At the HSE06+D3(BJ) level, Nb2MoWS6Se2 in P1 (remark: doubtful) shows a theoretical energy gap of 0.31 eV.